{"compound": "Cu2InSi", "space_group": "P21/m", "system": "(100) surface, 7.9 Å film", "method": "r²SCAN", "average nearest-neighbor distance [Å]": 2.472, "film thickness (nucleus to nucleus) [Å]": 6.393, "shortest interatomic distance [Å]": 2.364}